Calculations on PtPd2In in P4/mmm with PBEsol yield a compression modulus of 191 GPa.

Calculations on beryllium substituting for iron in orthorhombic iron monoboride in Cmcm (1 in 12) with SevenNet-l3i5 (machine-learned potential) yield a substitution energy E_sub of 0.75 eV.

With AM05, we obtain for a neutral Au-on-In antisite in Ca3AuIn3Ge2 in P31m (27-atom cell, from the pure elements) (remark: doubtful: it includes the strain energy of another functional's geometry) a defect formation energy of -0.08 eV.

With PBEsol, we obtain for Hf2ZnC in Cmcm a heat of formation of -0.66 eV per atom.

With PET-OMAD-S (machine-learned potential), we obtain for monoclinic ordered Ga0.6Al0.4As0.8Sb0.2 in Cm a minimum optical phonon frequency ω_min at the Γ point (imaginary modes negative) of 57.74 cm^-1.

Calculations on the (100) facet of orthorhombic Cd1 Pb2 Se1 Te2 in Imm2 (8.7 Å film) with r2SCAN yield a surface energy of 0.28 J/m².

Calculations on the (11-20) facet of rhombohedral O6 Sb1 Sr2 Y1 in R-3 (5.9 Å film) with HISS yield a calculated min. direct gap of 4.711 eV.

With HSE06, we obtain for a (110)-cut slab of Nb4 Pt1 Ta5 (about 9 Å thick ({110} on the underlying cubic axes)) a WF of 4.71 eV.

Calculations on trigonal Ac1 Li2 Na1 P2 in P-3m1 with HSE06 (remark: doubtful: differences from other cells or methods may come from unequal k-meshes, smearings or other settings) yield a calculated largest energy gap near the Fermi level of 1.472 eV.

Calculations on Bi substituting for Sn in SnGe9 in I-4m2 (1 in 5) with PBEsol yield a substitution energy E_sub of 0.93 eV.

Calculations on the (101) facet of tetragonal Br4 Cl2 Cs2 Po1 in I4/mmm (18.8 Å film) with PBEsol yield a surface energy of 0.06 J/m².

Calculations on the (110) facet of tetragonal Ag4 Al1 in I4/m (9.0 Å film) with r2SCAN yield a surface energy of 1.16 J/m².

Calculations on tetragonal Pd4 Sb4 Zr3 in I-42m with HSE06 yield a calculated largest energy gap near the Fermi level of 0.947 eV and a calculated HOMO-LUMO gap of 0.947 eV.

With r2SCAN, we obtain for a neutral Al vacancy (next to 10 Al and 1 Co) in MnCoAl12 in Amm2 (28-atom cell) an average outward relaxation of the first-neighbor shell around the defect of -0.083 Å and a largest displacement magnitude among host-lattice atoms of 0.297 Å.

Calculations on orthorhombic ordered PbTe0.5Se0.5 in Pmmm with GAM yield a volume of 35.6 Å³ per atom.

With HSE06, we obtain for Bi substituting for In in D019 Ti3In in P63/mmc (1 in 6) a substitution energy E_sub of -0.03 eV.

Calculations on gallium substituting for tin (site 2 of 2) in trigonal ordered Sn0.6Ge0.4Se2 in P-3m1 (1 in 9) with r²SCAN+rVV10 yield an electronic density of states near the Fermi level (within about 0.4 eV) of 0.334 states/eV per atom.

Calculations on the (010) facet of orthorhombic Co5 Cr1 in Amm2 (3.7 Å film) with PBEsol (remark: doubtful) yield a total magnetic moment per atom of 1.08 μB per atom.

With HSE06, we obtain for monoclinic Cr3 Cs2 Rb1 Se6 in Cm a compression modulus of 46 GPa.

Calculations on a neutral indium-site vacancy (next to 1 N and 3 P) in monoclinic Al2 In4 N3 P3 in Cm (36-atom cell, from the pure elements) with r²SCAN+SOC (remark: doubtful: it includes the strain energy of another functional's geometry) yield a defect formation energy of 2.60 eV.

With r2SCAN, we obtain for orthorhombic Ca1 Se3 Sr2 in Cmcm (remark: doubtful) an effective mass of electrons of 0.55 m_e.

Calculations on a neutral copper-site vacancy (site 1 of 3) in monoclinic ordered CuIn0.5Al0.5O2 in C2/m (32-atom cell, from the pure elements) with r²SCAN+rVV10 (remark: doubtful: it includes the strain energy of another functional's geometry) yield a defect formation energy of 1.33 eV.

Calculations on the (110) facet of cubic Ag1 Ga1 La1 Sc1 in F-43m (5.1 Å film) with r²SCAN+SOC yield an electron affinity of 2.73 eV.

With AM05, we obtain for a neutral copper-on-phosphorus antisite defect in hexagonal Cu1 P1 Sr1 in P-6m2 (24-atom cell, from the pure elements) (remark: doubtful: it includes the strain energy of another functional's geometry) a defect formation energy of 3.02 eV.

With HISS, we obtain for the (0001) facet of rhombohedral Ag1 Au6 Sn8 in R-3 (12.5 Å film) an electronic density of states near the Fermi level (within about 0.2 eV) of 0.385 states/eV per atom.

Calculations on magnesium substituting for titanium (13-fold site) in tetragonal Fe1 Ir2 Ti3 in P4/mmm (16.7% Mg) with v2-sregTM yield an electronic density of states near the Fermi level (within about 0.4 eV) of 0.649 states/eV per atom.

Calculations on the (110) surface of VPt in P4/mmm (9.4 Å film) with r2SCAN yield an electronic density of states near the Fermi level (within about 0.2 eV) of 1.027 states/eV per atom.

With LDA, we obtain for iodine substituting for tellurium (next to 1 Ag, 1 In and 2 Mn) in triclinic Ag1 In1 Mn1 Te3 in P1 (1 in 18) (remark: doubtful: the moment doesn't fit the electron count, so bands are partly filled on this k-mesh) a net spin magnetic moment per cell of 0.873 Bohr magnetons and a maximum local spin moment of 4.624 Bohr magnetons.

Calculations on titanium substituting for indium in tetragonal Ag2 B1 In1 Se4 in I-4 (1 in 4) with HSE06 yield a unit-cell parameter a of 5.900 Å, a lattice parameter c of 10.71 Å, an average distance from the dopant site to its 4 nearest neighbors of 2.487 Å and a relative change in mean atomic volume of -1.077 %.

With PBEsol, we obtain for monoclinic ordered Ga0.4Al0.6P0.2Sb0.3As0.5 in C2 (remark: doubtful: it relaxed to a cell whose proportions differ from the given one's by over 8%) a harmonic average of the effective mass of holes over crystal directions of 0.179 m_e and an alloy formation enthalpy from the Imm2 parent compounds Ga2Al3PAs4 and Ga2Al3PSb4 of 15.23 meV/atom.

Calculations on Sn substituting for Al in GdAlO3 perovskite in Pnma (1 in 8) with PBEsol yield a unit-cell parameter a of 5.376 Å, a lattice parameter b of 7.510 Å, a lattice parameter c of 5.284 Å, an average distance from the dopant site to its 6 nearest neighbors of 2.023 Å and a relative change in mean atomic volume of 3.465 %.

With r²SCAN+SOC, we obtain for a neutral strontium-site vacancy (next to 6 Te) in cubic Sb1 Sr4 Te3 in Pm-3m (32-atom cell, from the pure elements) a defect formation energy of 6.15 eV.